With ωB97M-V//ωB97X-D3(BJ), we obtain for the gas-phase formation of MoH(O)Cl3 and SiCl(CH3)3 from MoOCl4 and SiH(CH3)3 via ligand exchange (remark: not checked against measurements) a heat of reaction ΔH at 298 K of -75.8 kJ mol⁻¹, a ΔGr at 1 bar and 100 °C of -82.1 kJ mol⁻¹, a ΔGr at 1 bar and 200 °C of -83.9 kJ mol⁻¹, a ΔGr at 1 bar and 300 °C of -85.8 kJ mol⁻¹ and a ΔGr at 1 bar and 400 °C of -87.7 kJ mol⁻¹.

With optB86b-vdW, we obtain for a 3-layer stack of α-In2Se3 (fourfold side down) in AbBcA BcCaB CaAbC stacking (stacking written from the bottom layer up, anion sites capitalized) (remark: not checked against measurements; rough, as the gap is nearly or fully closed) an interlayer binding energy Eb per interface of 21.03 meV/Å², a potential step (top vacuum minus bottom vacuum) of -2360.8 mV and a 2D sheet polarization normal to the plane (positive toward the top) of -20.903 pC/m.

Calculations on the aqueous cleavage of the Si-O bond of Si((CH2)3NH2)(OH)2-OSiH3 (a cluster model of a low-k film or a silane's monolayer) by HF (3 further explicit waters, etchant at 1 mol/L, associative path) with PBE0-D3(BJ)/SMD//B3LYP-D4 (remark: this method missed its lab check) yield a reactant-complex free energy at 25 °C, referenced to the free reactants of -25.0 kJ mol⁻¹, a ΔG_TS1 relative to the sum of the isolated reactants (Si–F bond making, T = 25 °C) of 24.9 kJ mol⁻¹, a Gibbs energy of the addition intermediate at 25 °C measured from the isolated reactants of 16.9 kJ mol⁻¹, a free energy of the second transition state (Si–O bond breaking) relative to the isolated reactants at 25 °C of 33.0 kJ mol⁻¹ and a relative Gibbs energy of the post-reaction complex (25 °C, separated reactants as zero) of -4.4 kJ mol⁻¹.

Calculations on a single Co adatom on monolayer MoSe2 (unreacted with the surface) with PBEsol (remark: the same calculation in r2SCAN+rVV10 missed its lab check) yield an energy released on adsorbing a free atom from vacuum (positive if exothermic) of 2.94 eV.